DFT results

[r²SCAN] BaPtBi3 [Pmn21]: electronic DOS in a window of about ±0.2 eV centered on the Fermi energy = 0.458 states/eV per atom
[DFT-LDA] AsSe2 [#12], freestanding sheet, N = 3 layers: valence band maximum below the vacuum level = 5.03 eV
[r²SCAN] CaRuO3, thin film exposing the (001) face, ca. 8 Å thick: electronic DOS in a window of about ±0.2 eV centered on the Fermi energy = 0.177 states/eV per atom, degree of spin polarisation around EF = -98.85 %, largest local magnetic moment (spin contribution) = 1.536 μB
[GGA-PBEsol] LaAgZn2 [Pnma] (remark: without LO-TO splitting): highest Γ-point phonon frequency = 185 cm⁻¹
[HSE] NaCaCrH6 [#216], neutral Ca vacancy, supercell of 36 atoms: theoretical energy of the lowest unoccupied state relative to the highest occupied state = 0.000 eV, total spin moment per cell = 10 μB, largest local magnetic moment (spin contribution) = 2.613 μB
[PBEsol+D3] matlockite-type BaFI, (100) facet, 6.9-Å-thick slab: surface formation energy = 0.55 J/m2
[PET-OMAD-S (machine-learned potential)] Sn3Si4Ge7 [Imm2], neutral Ge-on-Si antisite (site 1 of 4), 28-atom cell, from the pure elements: formation energy = -0.07 eV
[r2SCAN+SOC] LaPt2ZnSi [P4/nmm]: electronic DOS in a window of about ±0.4 eV centered on the Fermi energy = 0.634 states/eV per atom